First-principles data

Zr3VO (Cmcm, #63), ferromagnetic configuration | LDA | total magnetic moment per atom 0.26 Bohr magnetons per atom